First-principles data

formula & symmetry & system & theory & remark & result \\
\hline
NbPdGa & P6$_3$/mmc, No. 194 & - & DFT (r2SCAN) & - & unit-cell edge length a 4.434 Å; unit-cell parameter c 5.523 Å; crystallographic density D$_x$ 9.504 g/cc; mean NN distance 2.627 Å \\
K$_2$CdSiSe$_4$ & I$\bar{4}$2m, No. 121 & at the lattice parameters of K$_2$CdSiTe$_4$ & PET-OMAD-S (machine-learned potential) & without LO-TO splitting & top zone-centre optical mode 385 cm^-1 \\
Ba$_2$TiTaO$_6$ & P4/mmm, No. 123 & at the lattice parameters of Ba$_2$ZrTaO$_6$ & hybrid DFT (HSE06) & - & calculated E$_g$ 0.00 eV \\
Pt$_3$TeSe$_5$ & P3m1, No. 156 & - & rVV10 & - & mean atomic volume 22.5 Å3/atom \\
InAl$_3$P$_2$As$_2$ & P$\bar{4}$m2, No. 115 & under uniaxial strain of -1% in the [110] direction & DFT (PBEsol) & - & mean atomic volume 22.7 Å3/atom \\
CaCo$_2$Ge$_2$ & I4/mmm, No. 139 & - & DFT (r2SCAN) & - & room-temperature resistivity 13.3 μΩ cm \\
V4SnTe8 & F-43m & - & DFT (PBEsol) & - & elastic modulus C$_{44}$ 30.36 GPa; maximum spin magnetic moment on a single atom 1.063 μ_B; isotropic Poisson ratio (VRH) 0.279; longitudinal sound velocity v$_l$ (polycrystalline) 3.690 km/s; polycrystalline shear wave velocity 2.042 km/s; Debye temperature from elastic constants 230.6 K \\
TlInCd$_2$F$_4$Cl$_2$ & I4mm, No. 107 & - & rVV10 & - & longitudinal sound velocity v$_l$ (polycrystalline) 3.098 km/s; polycrystalline shear wave velocity 1.351 km/s; Debye temperature from elastic constants 162.9 K \\
NbPt & P4/nmm & - & DFT (PBEsol) & - & Debye temperature from elastic constants 282.9 K \\
AgGaSO$_5$ & C2/c, No. 15 & at the lattice parameters of AgInSO$_5$ & DFT (PBEsol) & without LO-TO splitting & top zone-centre optical mode 1023 cm^-1 \\
Ga$_5$As$_4$Sb & Cm, No. 8 & - & MACE-MPA-0 (machine-learned potential) & without LO-TO splitting & top zone-centre optical mode 243 cm^-1 \\
RuAl$_5$ & Pmmm, No. 47 & - & MACE-MPA-0 (machine-learned potential) & - & K$_0$ 125 GPa \\
Zn$_2$CdAl$_2$ & I4/mmm, No. 139 & - & DFT (PBEsol) & - & K$_0$ 70 GPa \\
Sc$_2$Co$_3$Ir & R$\bar{3}$m, No. 166 & - & AM05 & doubtful: it includes the strain energy of another functional's geometry & formation enthalpy -0.50 eV atom⁻¹ \\
Ba$_2$CoAgC & P4/mmm, No. 123 & - & MACE-MPA-0 (machine-learned potential) & - & formation enthalpy 0.05 eV atom⁻¹ \\
RbKAgNbO4 & I-4 & - & r2SCAN+D3(BJ)-ATM & - & conduction-band effective mass 0.65 m_e \\